* Cd1 Hg4 Mg3 O8 (Pm, no. 6): MACE-MPA-0 (machine-learned potential) enthalpy of formation -1.29 eV per atom
* Cu1 F4 Sc1 (R-3m, no. 166): DFT-PBEsol enthalpy of formation -2.77 eV per atom
* tungstia (P2_1/c, no. 14): DFT-PBEsol enthalpy of formation -2.20 eV per atom [experiment: WO3 (yellow, P21/c): formation enthalpy = -840 kJ/mol (298 K)]
* Zr2SeTe3 (P3m1): rev-vdW-DF2 enthalpy of formation -0.89 eV per atom
* eta2-AlCu, relaxed from C2/m: PBE+D3 (remark: doubtful: it includes the strain energy of another functional's geometry) enthalpy of formation -0.22 eV per atom [experiment: formation enthalpy = -9.8 kcal/mol (298 K)]
* zinc tin nitride (P-6m2, no. 187): MACE-MPA-0 (machine-learned potential) (remark: doubtful: it includes the strain energy of another functional's geometry) enthalpy of formation 0.68 eV per atom
* NiMn3Te4 (C2/m): optB88-vdW (remark: doubtful: it includes the strain energy of another functional's geometry) enthalpy of formation 0.01 eV per atom
* N2 V1 W1 (P4/mmm, no. 123): SevenNet-l3i5 (machine-learned potential) enthalpy of formation -0.45 eV per atom
* BaAl2HfO6 (R32): DFT-PBEsol enthalpy of formation -2.98 eV per atom
* Mo1 Se8 W3 (Cmcm, no. 63): PET-OMat-S (machine-learned potential) (remark: doubtful: it includes the strain energy of another functional's geometry) enthalpy of formation -0.56 eV per atom
* Mg1 Se3 Zn2 (Imm2, no. 44): MACE-MPA-0 (machine-learned potential) enthalpy of formation -0.89 eV per atom
* Al2 As5 B2 In4 Sb3 (Amm2, no. 38): DFT-PBEsol enthalpy of formation 0.05 eV per atom
* Ba1 Ca1 O6 Zr2 (Imm2, no. 44): RPBE (remark: doubtful: it includes the strain energy of another functional's geometry) enthalpy of formation -3.06 eV per atom
* Re1 S1 Se1 (R3m, no. 160): r2SCAN+D3(BJ) enthalpy of formation -0.26 eV per atom
* S5 Se1 Ti3 (P3m1, no. 156): DFT-PBE (remark: doubtful: it includes the strain energy of another functional's geometry) enthalpy of formation -1.30 eV per atom
* Ge1 Ni4 Si3 (R3, no. 146): DFT (LDA) enthalpy of formation -0.41 eV per atom